Computed values

Calculations on ZrNbHg6 (Amm2, orthorhombic) with SOGGA yield an average DOS within approximately ±0.4 eV of the Fermi level of 0.646 states/eV per atom.
With r²SCAN, we obtain for Mn7LiCu4 (Pmm2) an average DOS within approximately ±0.4 eV of the Fermi level of 0.781 states/eV per atom, a near-E_F spin polarization of 5.53 % and a maximum local spin moment of 3.338 μB.